Calculated properties

r²SCAN predicts that AsSi<sub>3</sub>Ta<sub>2</sub> (Cmcm, no. 63) has a formation enthalpy of -0.4 eV atom⁻¹.

r²SCAN predicts that BaLaGa3O7 (Cmm2) has a formation enthalpy of -2.7 eV atom⁻¹.

r²SCAN predicts that Re<sub>3</sub>Ta<sub>2</sub>V (P6<sub>3</sub>/mmc, no. 194) has a formation enthalpy of -0.2 eV atom⁻¹.

r²SCAN gives LaPt4Au (F-43m) a formation enthalpy of -0.8 eV atom⁻¹.